First-principles data

r²SCAN predicts that L12 Ni₃Si (no spin) has a volume of 10.4 Å³ per atom.